Computed values

Q: What does DFT (r2SCAN) give for the zinc indium tin oxide ZnIn₂SnO₆ in R3, rhombohedral (-2.4% uniaxial strain along [0001])?
A: The lattice constant a is 5.429 Å, the lattice constant c is 13.98 Å, the density is 7.113 g/cm³, the mean distance to the nearest neighbour is 2.049 Å, the shortest distance from Zn to its first shell of neighbours is 2.030 Å and the longest distance from Zn to its first shell of neighbours is 2.030 Å.

Q: What does DFT (PBEsol) give for LaNiMnGe2 in F222?
A: The lattice constant a is 5.868 Å, the lattice constant b is 5.884 Å, the lattice constant c is 10.16 Å, the density is 7.532 g/cm³, the mean distance to the nearest neighbour is 2.575 Å and the mean distance from Ni to its 4 nearest neighbours is 2.415 Å.

Task: estimate the DFT (r2SCAN) result for L12 NbRu₃ (-1.6% biaxial strain in the (111) plane).
Answer: lattice constant a 3.844 Å, density 11.59 g/cm³, mean distance to the nearest neighbour 2.694 Å, shortest distance from Nb to its first shell of neighbours 2.694 Å, longest distance from Nb to its first shell of neighbours 2.742 Å and strain normal to the (111) plane 1.029 %

Q: What does DFT (r2SCAN) give for Ga4SiO8 in C2/m?
A: The lattice constant a is 12.29 Å, the lattice constant b is 2.942 Å, the lattice constant c is 9.311 Å, the density is 5.316 g/cm³, the mean distance to the nearest neighbour is 1.819 Å and the β of the conventional cell is 126.2 °.